First-principles data

[r2SCAN+rVV10] bare W(110), butanoic acid adsorbed, 1.13 nm² cell (remark: the adsorbed molecule has a nearly broken bond): shortest distance from the molecule's C to the surface's W = 2.20 Å, shortest distance from the molecule's O to the surface's W = 2.10 Å, elongation of the molecule's most stretched C-O bond on adsorption = 21 %, net Bader charge of the adsorbed molecule = -1.08 e